Simulation summary

With r2SCAN+rVV10, we obtain for the band of the Si-O stretch of OH bonded to Si (mixed with the bend of OH bonded to Si; motion of the slab's own bonds; one mode per cell) at the reacting site after the step O-H* + SiCl4 → O-SiCl3* + HCl on amorphous SiO2 surface model (OH coverage = 4.1 nm⁻²) (slab model with a cell area of 1.5 nm²) (remark: one small patch, and a learned potential made the glass; the product may have lower forms) a mean bond distance of the stretching bonds of 1.630 Å, a Cartesian IFC between the bonded atoms in the bond direction of 26.0 eV/Å² and an assigned motion's contribution to the vibrational band of 50 %.

Calculations on the band of the symmetric C-H stretch of CH2 bonded to C and Si (mixed with the symmetric C-H stretch of CH2 bonded to two C; one mode per cell) at the reacting site after the step Si-H* + Si(nPr)Cl3 → Si-Si(nPr)Cl2* + HCl on H/Si(100)-(2×1) at 1 ML coverage (one H on each dimerized Si) (slab model with a cell area of 1.2 nm²) with DFT (PBEsol) (remark: the product may have lower forms) yield a mean bond distance of the stretching bonds of 1.109 Å.

Calculations on the band of the O-H stretch of OH bonded to two Al (the higher in wavenumber of 2 such; 3 modes per cell) at the reacting site before the step O-H* + SiCl4 → O-SiCl3* + HCl on hydroxylated α-Al2O3(0001), with 15.3 bridging OH per nm² (1.4 nm² cell) with DFT (PBEsol) yield a mean bond distance of the stretching bonds of 0.968 Å.

Calculations on the band of the symmetric C-H stretch of CH3 bonded to C (3 modes per cell) at the reacting site after the step N-H* + Hf(NEtMe)4 → N-Hf(NEtMe)3* + HNEtMe on β-Si3N4(0001) surface terminated with 6.0 NH2 and 6.0 NH per nm² (slab model with a cell area of 1.5 nm²) with DFT (PBEsol) (remark: the product may have lower forms) yield a mean bond distance of the stretching bonds of 1.104 Å.

Calculations on the band of the Ge-O stretch of OH bonded to Ge (one mode per cell) at the reacting site after the step O-H* + Hf(NEtMe)4 → O-Hf(NEtMe)3* + HNEtMe on germanium (100)-(2×1) surface with one OH group and one hydrogen atom per dimer and the groups lined up on one side of the row (slab model with a cell area of 1.3 nm²) with r2SCAN+rVV10 (remark: the product may have lower forms) yield a mean bond distance of the stretching bonds of 1.797 Å and a Cartesian IFC between the bonded atoms in the bond direction of 18.7 eV/Å².